First-principles data

formula  system  theory  remark  core-level O 1s binding energy (from the vacuum level of the adsorbate-free surface, calibrated to one measured line) [eV]  core-level O 1s binding-energy shift (relative to the substrate's own line) [eV]  initial-state part of the O 1s shift (relative to the substrate's own line) [eV]  final-state (screening) part of the O 1s shift (relative to the substrate's own line) [eV]
dried amorphous SiO<sub>2</sub> surface with strained, exposed Si and a free OH density of 1.4 nm⁻²  surface O atom (bonded to Si, and to C of the adsorbate; 1.8 Å below the adsorbate-free surface's top heavy atom) beside reacted CO (inserted into a surface Si-O bond), coverage = 0.69/nm2  r²SCAN ΔSCF on r²SCAN+rVV10 geometries  its lab check passed, but had no case like this; one small patch, and a learned potential made the glass; the surface is metastable, as it has a lower form; other products may be lower  538.41  0.24  0.56  -0.32